Simulation summary

PET-OMAD-S (machine-learned potential) gives chalcopyrite-type CuPN2 a single-crystal elastic constant C44 of 113.3 GPa, a Poisson's ratio from the Hill-averaged bulk and shear moduli of 0.306, a longitudinal sound velocity vl (polycrystalline) of 8.033 km/s, a S-wave velocity of the polycrystalline material of 4.245 km/s and a ΘD (elastic) of 668.2 K.

SCAN gives MgSnTe2 (P3m1) an atomic volume of 34.1 Å^3/atom.

MS1 gives NaMgVO4 (Cmcm) an E_f of -2.54 eV atom⁻¹.

PET-MAD-S 1.6 (machine-learned potential) gives In5Ga2As3Sb4 (R3m) a B0 of 48 GPa.

HSE predicts that Li2CdGeSe2Te2 (Fmm2) (+1% isotropic strain within the (010) plane) has a longest Cd bond length in the first coordination shell of 2.823 Å and an out-of-plane strain normal to (010) of -0.557 %.

HSE gives InGaAsP (P-4m2) a calculated minimum direct band gap of 1.169 eV.

GGA-PBEsol predicts that HfW2TiO8 (Imm2) has a calculated energy band gap of 0.00 eV.

GGA-PBEsol predicts that InAlTe3 (Cc) (remark: without LO-TO splitting) has a highest Γ-point phonon frequency of 341 cm-1.

MACE-MPA-0 (machine-learned potential) gives HfFeIrIn (F-43m) an E_f of -0.38 eV atom⁻¹.

LAK gives Mn2RuC6P6 (P-31m) (remark: not the ground state) a largest on-site spin moment of 4.225 Bohr magnetons.

PET-MAD-S 1.6 (machine-learned potential) predicts that SrCaMg4Al2Sn2 (Amm2) has an atomic volume of 26.0 Å^3/atom.

WC gives cotunnite-type barium dihydride a calculated minimum direct band gap of 3.215 eV.

SCAN0 gives LiSbSe2 (R-3m) a calculated minimum direct band gap of 1.722 eV.

PET-MAD-S 1.6 (machine-learned potential) predicts that delafossite copper scandium oxide (R-3m) has a mean phonon thermal conductivity κph at a temperature of 300 K of 25.55 W/mK, an in-plane (⊥ c) lattice thermal conductivity at 300 K of 19.37 W/mK, a c-axis lattice thermal conductivity at 300 K of 37.92 W/mK and an average κL at 300 K (isotopically pure) of 26.09 W/mK.

GGA-PBEsol predicts that VMo2AlC2 (P6_3/mmc) has a calculated energy band gap of 0.00 eV.

LDA gives ruthenia (P4_2/mnm) (+3.38% shear deformation between [100] and [001]) an electronic density of states near the Fermi level (within about 0.2 eV) of 0.583 states/eV per atom, a strain energy per atom of 4.207 meV atom⁻¹ and a stress in shear of 3.962 GPa.